DFT results

ZrMoN (P4/nmm)
functional: DFT-r2SCAN
lattice parameter a: 3.217 Å
length of lattice vector c: 7.805 Å
mass per unit volume: 8.273 g/cm³
mean nearest-neighbour (NN) spacing: 2.221 Å
minimum first-shell coordination distance d$_{min}$ of Mo: 2.194 Å
distance from Mo to its farthest first-shell neighbor: 2.194 Å

Zr$_{3}$HfSSe$_{7}$ (P3m1, no. 156)
functional: r²SCAN+D3(BJ)
lattice parameter a: 3.762 Å
length of lattice vector c: 24.56 Å
mass per unit volume: 5.718 g/cm³
mean nearest-neighbour (NN) spacing: 2.662 Å